- PtAg (P$\bar{6}$m2): DFT-PBEsol product of λ and the phonons' mean square energy 45 meV², logarithmic mean energy of the phonons that couple 13.7 meV